Simulation summary

optB88-vdW//rev-vdW-DF2 run on ring-C6 adsorbed on Al-terminated γ-TiAl(110), ring-C6: a ring of bare carbon atoms (remark: the same calculation in rev-vdW-DF2 missed its lab check; the surface itself rearranges) finished: ΔEf [CH4(g)/H2(g) reference] = 9.56 eV
DFT-r2SCAN run on BAs (F-43m, #216), (110) antiphase boundary, offset in-plane from the ideal structure, fixed normal stress giving 3% elongation along the normal, incl. work against it, fault separation d = 32 Å (remark: not checked against measurements) finished: calculated bandgap narrowing = 0.075 eV, valence band maximum relative to that of the perfect crystal = 0.026 eV, conduction band offset relative to the perfect crystal (positive upward) = -0.049 eV
r²SCAN+rVV10 run on clean α-Al2O3(0001), surface Al atom (bonded to 3 O, and to N of the adsorbate; 0.3 Å above the adsorbate-free surface's top heavy atom; one of 2 alike) beside intact adsorbed ZrCp(NMe2)3, coverage = 0.73/nm2 (remark: partly dissociated, with a bond stretched by over 18%; at best metastable, as a reacted form is lower) finished: shortest Al–O bond = 1.69 Å, Al-O bond length (max) = 1.79 Å, r(Al_surf–N_ads) = 1.91 Å
B2GP-PLYP-D3(BJ)//ωB97X-D3(BJ) run on gas-phase dissociative ionization e⁻ + tBuCOOH → (CH3)3CCO2⁺ (as loosely held pieces) + H + 2 e⁻, parent molecule: pivalic acid (remark: this method's mean absolute error is over its lab check's limit) finished: 0 K thermochemical threshold energy = 10.09 eV
r²SCAN ΔSCF run on bixbyite In2O3 (Ia-3, #206), (C_O–H_i) defect complex, charge -1, atom: O with 4 In at 2.09 to 2.36 Å, 2.8 Å from the defect (remark: such values missed their lab check) finished: change in oxygen 1s binding energy from its perfect-crystal value = -0.79 eV, O 1s initial-state CLS vs. defect-free bulk = -0.72 eV, final-state contribution to the O 1s core-level shift relative to the perfect crystal = -0.07 eV
DFT (LDA) run on GaN (wurtzite), Mg content 16.7% and Zr content 16.7% of cation sites, unstressed single-domain crystal, disorder represented by a single Ga32Mg8Zr8N48 quasirandom cell (remark: not checked against measurements) finished: e33 = 1.97 C/m², e31 = -0.54 C/m², e15 = -0.32 C/m², e31,f = -1.49 C/m²
harmonic transition-state theory on rev-vdW-DF2 run on the reaction Ru(acac)3* → Ru(acac)2* + acac* on Ru(0001), acac: acetylacetonate (remark: this method missed its lab check on barriers; an adsorbed state has a lower form, perhaps behind a barrier; DFT didn't follow the whole path) finished: base-10 logarithm of the forward reaction rate constant in s⁻¹ at 200 °C = 9.4, base-10 logarithm of the forward reaction rate constant in s⁻¹ at 300 °C = 9.9, base-10 logarithm of the forward reaction rate constant in s⁻¹ at 400 °C = 10.3
PBE0-D3(BJ)//ωB97X-D3(BJ) run on electron-induced cleavage of a free GaCl(OH) molecule into neutral GaCl, the OH⁺ fragment ion and 2 outgoing electrons (remark: not checked against measurements) finished: 0 K thermochemical threshold energy = 14.99 eV
optB88-vdW//r²SCAN+rVV10 run on disordered RuO2 adlayer on Ru(0001) with surface OH coverage of 3.8 per nm² (model of native RuOx on Ru), reaction O-H* + HfCl4 → O-HfCl3* + HCl at a full inhibitor layer of (dimethylamino)trimethylsilane (bound by SiMe3(NMe2) + H* → SiC3H9* + C2H7N; 2.5 per nm²), surface cell area 1.57 nm² (remark: not checked against measurements; its electronic state is in doubt; one patch of a glass that a learned potential made; other bonds change too; the inhibitors move aside, over an unknown barrier; the top may be a constrained point on the way into the layer) finished: saddle-point energy relative to the isolated reactants = 0.35 eV, ΔETS, inhibited minus uninhibited surface, each at its best site = 1.24 eV
DFT-PBEsol run on Ca-doped tetragonal (P42/nmc) Hf0.5Zr0.5O2 with Ca on 3.12% of cation sites and compensating vacancies on 1.56% of O sites, on a (111) polar-phase template at +2% epitaxial strain, in its own energetically favored orientation, one Zr16Hf15CaO63 quasirandom configuration (remark: not checked against measurements; the tetragonal cell is distorted, and is tetragonal only on average) finished: pseudocubic short-axis length = 5.091 Å, intermediate axis length of the pseudocubic unit cell = 5.092 Å, max(apc, bpc, cpc) = 5.214 Å
DFT-r2SCAN run on monoclinic HfO2 (P2_1/c, #14), Fe_Hf, net magnetization 6 μB (q = +2), 5 μB (q = +1) (remark: the same atoms are lower as another defect; the spin is unsure; one charge would lose its carrier to a band; the host also self-traps holes; such energies were too low in their lab check) finished: optical ionization energy (vertical) for hole detrapping from charge +2 = 0.43 eV
ωB97M-V//ωB97X-D3(BJ) run on ion-pair production in the gas phase (e + CoCl2(NH2) → CoCl(NH2)⁺ + Cl⁻ + e) (remark: not checked against measurements; a ground state's spin is unsure) finished: 0 K thermochemical threshold energy = 7.81 eV
CCSD(T) with measured sublimation enthalpies run on reaction 3 MoO2Cl2(g) + 4 H2(g) → Mo(s) + 2 MoOCl3(g) + 4 H2O(g) finished: heat of reaction at 298 K (ΔH) = -0.65 eV
ωB97M-V//ωB97X-D3(BJ) run on O atom loss from gaseous ZrOI to form ZrI (remark: not checked against measurements; a ground state's spin is unsure) finished: bond dissociation energy (BDE) at 0 K = 7.79 eV
PBEsol with spin-orbit coupling run on In2S3 (monolayer, structure type α-In2Se3), subjected to -1% biaxial strain, after structural optimization of a polar input geometry, tetracoordinate metal beneath hexacoordinate metal (remark: not checked against measurements; another form is lower than the polar one) finished: VBM energy at 0.25 of the Γ→M path referenced to the vacuum level above = -6.971 eV, conduction band minimum at Γ relative to the top vacuum level = -5.767 eV
DFT-HSE06 run on beta-Si3N4 (P63/m), vacancy of Si, in its lowest form at each charge (remark: not checked against measurements) finished: relaxation volume for q = -1, EF at the VBM = -1.4 Å^3, relaxation volume (charge state -1, electron reservoir at the CBM) = -3.6 Å^3
DFT (LDA) run on scandium-doped wurtzite AlN (16.7% of cation sites), (0001) growth plane, +1% biaxial strain, disorder represented by a single quasi-random Al40Sc8N48 supercell (remark: the same calculation in r2SCAN+rVV10 missed its lab check) finished: thickness-extensional coupling factor squared, k_t² = 19.8 %
DFT-r2SCAN run on Cu_Al at the Σ5 (310)[001] STGB of CsCl-type RuAl, most stable site, solute coverage of 1 atom per 0.84 nm² finished: minimum Cu-Al distance from the solute = 2.40 Å, minimum Cu-Ru distance from the solute = 2.59 Å, net atomic charge of the Cu solute (Bader) = -0.25 e, Voronoi polyhedral volume of the Cu solute atom = 15.2 Å^3
r²SCAN+rVV10 run on ferroelectric orthorhombic (Pca2_1) Hf0.5Zr0.5O2(111) sandwiched between short-circuited Cu(111) electrodes, 6 cation planes thick, ordered alloy, fcc Cu strained to fit the film, abrupt single-domain model, polarization counted from cubic fluorite, at the interface that the polarization points toward (remark: not checked against measurements; the electrode is strained by up to 5.7%) finished: areal density of O(film)–Cu(electrode) contacts = 6.6 per nm², minimum d(O–Cu) across the interface (film O, electrode Cu) = 2.01 Å, mean contact distance d(O_film–Cu_electrode) = 2.09 Å, areal density of Hf(film)–Cu(electrode) contacts = 15.5 per nm², minimum d(Hf–Cu) across the interface (film Hf, electrode Cu) = 2.89 Å, mean contact distance d(Hf_film–Cu_electrode) = 3.25 Å
r²SCAN+rVV10 run on polar Pca2₁ phase of Hf0.5Zr0.5O2 with 6.25 cat.% Sc and 6.25 cat.% Ta, cell and ions relaxed to zero stress, single Hf14Zr14Sc2Ta2O64 SQS cell finished: Ta effective coordination number = 6.6, average bond length of Ta = 2.045 Å, O effective coordination number = 3.4, average bond length of O = 2.129 Å
transition-state theory on rev-vdW-DF2//r²SCAN+rVV10 run on bare Cu(111) surface, tetrakis(dimethylamido)hafnium adsorbed on a full inhibitor layer of pyridine (bound by pyridine → C5H4N* + ½ H2; 4.7 per nm²), less one molecule per cell,, surface cell area 1.48 nm² (remark: not checked against measurements; with estimated vibrations) finished: Arrhenius activation energy of molecular desorption at 250 °C = 0.66 eV, log10 k_des (k_des in s⁻¹) for desorption of the intact molecule at 150 °C = 11.2, log10 k_des (k_des in s⁻¹) for desorption of the intact molecule at 250 °C = 12.7
transition-state theory on r²SCAN-D4//PBE0-D3(BJ) run on the gas-phase reaction ZnHPh → Zn + C6H6 (remark: not checked against measurements) finished: log10(k∞/s⁻¹) at 200 °C = -19.7, log10(k∞/s⁻¹) at 300 °C = -13.8, log10(k∞/s⁻¹) at 400 °C = -9.6
r²SCAN+rVV10//rev-vdW-DF2 run on Al(hfac)(CH3)2 adsorbed on Rh(111), hfac: hexafluoroacetylacetonate (remark: the same calculation in rev-vdW-DF2 missed its lab check on binding energies; a bond is so stretched that an adsorbate may be little more than its pieces; some starts fell apart, so it may be short-lived; the slab's lower magnetic state isn't used) finished: ΔG of adsorption at 200 °C and a pressure of 10 Pa, harmonic adsorbate model = -1.83 eV, ΔG of adsorption at 300 °C and a pressure of 10 Pa, harmonic adsorbate model = -1.49 eV, ΔG of adsorption at 400 °C and a pressure of 10 Pa, harmonic adsorbate model = -1.15 eV
ωB97M-V//ωB97X-D3(BJ) run on the gas-phase dissociative ionization e⁻ + CoBr3 → CoBr2 + Br⁺ + 2 e⁻ (remark: not checked against measurements) finished: 0 K thermochemical threshold energy = 12.73 eV